Calculations on EuGa₂Al₂ (I4/mmm, #139) with DFT-r2SCAN yield an average Bader charge of Eu of 1.26 e, an average Bader charge of Ga of -1.73 e and an average Bader charge of Al of 1.10 e.
Calculations on Rb2GeBr6 (Fm-3m) with r²SCAN+rVV10 yield an average Bader charge of Rb of 0.86 e, an average Bader charge of Ge of 1.50 e and an average Bader charge of Br of -0.54 e.
With r²SCAN+rVV10, we obtain for Sr₃TaAs₄ (Pnma, #62) an average Bader charge of Sr of 1.43 e, an average Bader charge of Ta of 1.27 e and an average Bader charge of As of -1.39 e.
With DFT-r2SCAN, we obtain for Au2PtAl (P4mm) an average Bader charge of Au of -0.43 e, an average Bader charge of Pt of -1.32 e and an average Bader charge of Al of 2.19 e.